rubidium copper chloride RbCuCl3 (space group I4/mmm), neutral Rb vacancy, 40-atom supercell, elemental reference states by r²SCAN+D4 → formation energy 5.0 eV
BaSi2 (space group P4332), (001) surface, 11.7 Å film by hybrid DFT (HSE06) (remark: doubtful: it includes the strain energy of another functional's geometry) → surface formation energy 0.8 J/m²
Se18S8I (space group C2), pair in the middle configuration by PET-OMat-S+D3(BJ) (machine-learned potential) → energy change ΔE on forming the pair from isolated defects 0.027 eV
Mg-Au-Ga compound MgAu8Ga2 (space group C2/m) by DFT (PBEsol) → mean atomic volume 17 Å^3/atom
InAl6P4As3 (space group R3m), Ge substituting for P (site 3 of 4), 1 in 12 by SevenNet-l3i5+D3(BJ) (machine-learned potential) → energy of substitution 1.3 eV
Fe-Co-Ni compound Fe2CoNi (space group R3m) by HISS → magnetic moment per atom 2.2 μB/atom
In3SbSe2 (space group I4/mmm), neutral antisite Se on the Sb sublattice, 30-atom supercell, elemental reference states by DFT (PBEsol) → formation energy -0.7 eV
CaMg6Gd (space group P-6m2) by mBEEF → magnetic moment per atom 1.0 μB/atom
Nb2GaC (space group R-3m), (11-20) surface, 4.7 Å film by DFT (PBEsol) → computed band gap E_g 0.0 eV
Hf3Ta2S3Se7 (space group P3m1), neutral Ta vacancy (site 2 of 2), 45-atom supercell, elemental reference states by r²SCAN+D3(BJ) (remark: doubtful) → formation energy 3.6 eV
Mn-Fe-Sn compound MnFeSn4 (space group I422) by PBEsol+DMFT → largest persistent d-electron local moment in the paramagnet 2.374 μ_B, maximum instantaneous local moment of a d shell 2.837 μ_B
lead tin sulfide Pb4SnS5 (space group I4/m), (110) surface, film 6.6 angstroms in thickness by DFT (PBEsol) → surface formation energy 0.4 J/m²
TaNb2WC4 (space group R3m), (11-20) surface, 6.3 Å film by hybrid DFT (HSE06) → density of electronic states g(E) within roughly 0.2 eV on either side of the Fermi level 0.294 states/eV per atom
aluminum oxide Al2O3 (space group C2/c), (010) surface, film 5.7 angstroms in thickness by DFT (LDA) → surface formation energy 1.9 J/m²; vs experiment: Al2O3 (phase not stated): mean surface energy = 0.905 J/m² (polycrystal)
yttrium selenide Y2Se3 (space group Fddd), (001) surface, film 12.1 angstroms in thickness by SG4 → VBM depth below vacuum 5.1 eV
Fe-Ga compound Fe3Ga, (10-10)-oriented slab, thickness ≈ 13 Å, Ni substituted for the outermost Fe by DFT (r2SCAN) → density of electronic states g(E) within roughly 0.2 eV on either side of the Fermi level 0.621 states/eV per atom, spin polarization ratio near the Fermi energy -45.11 %, max. atomic spin moment m_s 2.807 μ_B
Rh-Ni-Al compound RhNi3Al4 (space group P4/mmm), Cu replacing Ni (site 1 of 2), 1/12 substitution by r²SCAN+rVV10 → energy of substitution 0.8 eV
palladium bismuth arsenide Pd4BiAs3 (space group Imm2) by BEEF-vdW → computed band gap E_g 0.0 eV
Ac2SiBr2 (space group P-3m1), atomically thin sheet, 2 layers thick by rVV10 → CBM depth below vacuum 4.3 eV
barium tungsten nitride BaWN3 (space group C2/m), (010) surface, film 7.7 angstroms in thickness by hybrid DFT (HSE06) → avg. NN distance r_NN 1.871 Å, slab thickness d between the centres of the outermost atoms 6.191 Å, minimum distance between any two atoms 1.300 Å
Y2ZrZn3 (space group P-3m1) by HISS → computed band gap E_g 0.0 eV
lutetium aluminum silicide LuAlSi (space group Cmcm), neutral Si vacancy, 36-atom host supercell by r²SCAN+SOC → density of electronic states g(E) within roughly 0.4 eV on either side of the Fermi level 0.291 states/eV per atom
Ag-Zn-Ga compound Ag2Zn8Ga (space group C2/m), (001) surface, film 12.7 angstroms in thickness by hybrid DFT (HSE06) → electron work function 4.2 eV
calcium hafnium zirconium nitride Ca3HfZr2N6 (space group C2/m), (100) surface, film 21.1 angstroms in thickness by hybrid DFT (HSE06) → surface formation energy 1.0 J/m²
Mg2AsPO7 (space group Cm), neutral O vacancy (site 5 of 5), 55-atom cell, from the pure elements by DFT (LDA) (remark: doubtful: it includes the strain energy of another functional's geometry) → formation energy 2.4 eV
LiLa2FeO6 (space group R-3), Sc substituting for Fe, 1 in 4 by PBEsol+DMFT (remark: not the ground state) → largest persistent d-electron local moment in the paramagnet 2.768 μ_B, maximum instantaneous local moment of a d shell 3.053 μ_B
In4NP3 (space group P3m1), (11-20) surface, film 10.0 angstroms in thickness by PBEsol+D3 → VBM depth below vacuum 5.1 eV
Hf-Ti-Nb compound HfTiNb6 (space group Cmmm), W replacing Nb (next to 2 Hf, 10 Nb and 2 Ti), 1/24 substitution by hybrid DFT (HSE06) → density of electronic states g(E) within roughly 0.4 eV on either side of the Fermi level 1.197 states/eV per atom
sodium lithium yttrium fluoride NaLiY2F8 (space group Cmcm), neutral F vacancy (next to 2 Y), 24-atom supercell, elemental reference states by TM (remark: doubtful: it includes the strain energy of another functional's geometry) → formation energy 6.7 eV
thallium iron selenide TlFeSe2 (space group C2/m) by hybrid DFT (HSE06) (remark: not the ground state; doubtful) → density of electronic states g(E) within roughly 0.2 eV on either side of the Fermi level 0.375 states/eV per atom
BaGa2Si2 (space group Cmcm), (100) surface, 6.4 Å film by hybrid DFT (HSE06) → electron work function 3.7 eV
Sr-Pd-Au compound SrPdAu4 (space group P-6m2), Na replacing Sr, 1/6 substitution by DFT (PBEsol) (remark: doubtful) → density of electronic states g(E) within roughly 0.4 eV on either side of the Fermi level 0.236 states/eV per atom